CdSe (0001) with an Y3Si5 overlayer was studied in r²SCAN with HSE06 band edges (remark: this method failed a lab check: a barrier's change between two contacts on one III–V crystal; this method failed a lab check: a barrier's change between two nitrides or other such compounds on Si or Ge), where its n-type SBH equals 0.33 eV and its p-type SBH equals 1.08 eV.

Within r²SCAN with HSE06 band edges, InAlAs2 (001) with a ZrSi overlayer (remark: this method failed a lab check: a barrier's change between two contacts on one III–V crystal; this method failed a lab check: a barrier's change between two nitrides or other such compounds on Si or Ge) is found to have an n-type SBH of 0.54 eV and a p-type SBH of 0.82 eV.